Calculated properties

Formula; Symmetry; Method; Result
Ni₂VGa; P4/mmm, #123; DFT-r2SCAN; "mean Ni Bader volume 13.0 Å³; mean V Bader volume 10.4 Å³; mean Ga Bader volume 11.7 Å³"
ScPtAs; P-62m; DFT-r2SCAN; "mean Sc Bader volume 10.7 Å³; mean Pt Bader volume 21.8 Å³; mean As Bader volume 19.2 Å³"
C₁₆H₁₈NPS₂; P1̄, #2; r2SCAN+rVV10; "mean C Bader volume 11.1 Å³; mean H Bader volume 6.5 Å³; mean P Bader volume 7.3 Å³; mean N Bader volume 13.2 Å³; mean S Bader volume 33.5 Å³"
Ta₂BAs; P6₃/mmc, #194; DFT-r2SCAN; "mean Ta Bader volume 13.1 Å³; mean B Bader volume 12.6 Å³; mean As Bader volume 20.0 Å³"
CsNbBr₃Cl₃; R3m, #160; r2SCAN+rVV10; "mean Cs Bader volume 35.9 Å³; mean Nb Bader volume 11.3 Å³; mean Br Bader volume 37.0 Å³; mean Cl Bader volume 32.6 Å³"
Ni₂O(PO₄); Pnma, #62; r2SCAN+U; "mean Ni Bader volume 8.4 Å³; mean P Bader volume 2.8 Å³; mean O Bader volume 12.6 Å³"
Na₅Ce₃Te₈; R3̄m, #166; r2SCAN+rVV10; "mean Na Bader volume 10.1 Å³; mean Ce Bader volume 21.7 Å³; mean Te Bader volume 50.1 Å³"
TiAs2O7; C2/c; DFT-r2SCAN; "mean Ti Bader volume 6.8 Å³; mean As Bader volume 7.5 Å³; mean O Bader volume 14.9 Å³"
LaPt₃P; P4mm, #99; DFT-r2SCAN; "mean La Bader volume 19.1 Å³; mean Pt Bader volume 19.8 Å³; mean P Bader volume 13.3 Å³"
BaRhGa; P4/nmm; r2SCAN+rVV10; "mean Ba Bader volume 32.6 Å³; mean Rh Bader volume 20.9 Å³; mean Ga Bader volume 25.5 Å³"
NiSeO4·H2O; C2/c; r2SCAN+U; "mean Ni Bader volume 8.9 Å³; mean H Bader volume 1.6 Å³; mean Se Bader volume 8.0 Å³; mean O Bader volume 14.6 Å³"
Cu₅Zn₈; I4̄3m, #217; DFT-r2SCAN; "mean Cu Bader volume 12.7 Å³; mean Zn Bader volume 12.9 Å³"
MgSnTe₂; R3̄m, #166; r2SCAN+rVV10; "mean Mg Bader volume 7.1 Å³; mean Sn Bader volume 25.1 Å³; mean Te Bader volume 42.2 Å³"
V₄AlC₂; Cmcm, #63; DFT-r2SCAN; "mean V Bader volume 10.4 Å³; mean Al Bader volume 15.0 Å³; mean C Bader volume 11.2 Å³"
MgPdGa₃; P2₁/c, #14; DFT-r2SCAN; "mean Mg Bader volume 6.8 Å³; mean Pd Bader volume 21.5 Å³; mean Ga Bader volume 19.3 Å³"
BaSr5S6; C2/m; r2SCAN+rVV10; "mean Ba Bader volume 26.1 Å³; mean Sr Bader volume 19.1 Å³; mean S Bader volume 36.0 Å³"
Y2ScAgC; P4/mmm; DFT-r2SCAN; "mean Y Bader volume 17.2 Å³; mean Sc Bader volume 13.4 Å³; mean Ag Bader volume 41.3 Å³; mean C Bader volume 19.4 Å³"
Sc7SnS5; Cmcm; DFT-r2SCAN; "mean Sc Bader volume 12.2 Å³; mean Sn Bader volume 39.0 Å³; mean S Bader volume 24.8 Å³"
La₁₂Al₅Sn; Immm, #71; DFT-r2SCAN; "mean La Bader volume 31.4 Å³; mean Al Bader volume 33.1 Å³; mean Sn Bader volume 49.2 Å³"
CaScPu2O8; P2; r2SCAN+U; "mean Ca Bader volume 11.4 Å³; mean Sc Bader volume 8.7 Å³; mean Pu Bader volume 14.7 Å³; mean O Bader volume 14.4 Å³"
ZrAuZn₄; P6/mmm, #191; DFT-r2SCAN; "mean Zr Bader volume 14.8 Å³; mean Au Bader volume 22.0 Å³; mean Zn Bader volume 14.8 Å³"
K₃AmF₈; I4/mmm, #139; DFT-r2SCAN; "mean K Bader volume 18.7 Å³; mean Am Bader volume 13.8 Å³; mean F Bader volume 15.4 Å³"
MgZr₅P₆; C2/m, #12; DFT-r2SCAN; "mean Mg Bader volume 5.5 Å³; mean Zr Bader volume 13.6 Å³; mean P Bader volume 24.9 Å³"
Ba₃Pt₄Bi₄; P1̄, #2; r2SCAN+rVV10; "mean Ba Bader volume 27.4 Å³; mean Pt Bader volume 28.7 Å³; mean Bi Bader volume 30.1 Å³"
TlYSe₂; R3̄m, #166; r2SCAN+rVV10; "mean Tl Bader volume 30.4 Å³; mean Y Bader volume 15.3 Å³; mean Se Bader volume 34.3 Å³"
YZrAg; Cmcm; DFT-r2SCAN; "mean Y Bader volume 17.6 Å³; mean Zr Bader volume 24.7 Å³; mean Ag Bader volume 29.0 Å³"
In₄SiS₄; Cc, #9; r2SCAN+rVV10; "mean In Bader volume 27.1 Å³; mean Si Bader volume 5.7 Å³; mean S Bader volume 28.6 Å³"
CaRhGa₂; Cmcm, #63; DFT-r2SCAN; "mean Ca Bader volume 13.8 Å³; mean Rh Bader volume 22.8 Å³; mean Ga Bader volume 19.7 Å³"
Co₄Al; I4/m, #87; DFT-r2SCAN; "mean Co Bader volume 12.8 Å³; mean Al Bader volume 5.6 Å³"
Zr₅Al; P4/mmm, #123; DFT-r2SCAN; "mean Zr Bader volume 21.9 Å³; mean Al Bader volume 22.6 Å³"
C₂₅H₃₅NO₄; P1, #1; r2SCAN+rVV10; "mean C Bader volume 8.8 Å³; mean H Bader volume 6.8 Å³; mean O Bader volume 15.5 Å³; mean N Bader volume 11.0 Å³"
SrPdAgGa₂; P4/nmm, #129; DFT-r2SCAN; "mean Sr Bader volume 19.1 Å³; mean Pd Bader volume 22.3 Å³; mean Ag Bader volume 25.1 Å³; mean Ga Bader volume 19.1 Å³"